{"compound": "Al3AsInP3", "space_group": "P3m1", "method": "SevenNet-l3i5 (machine-learned potential)", "formation energy [eV atom⁻¹]": -0.48}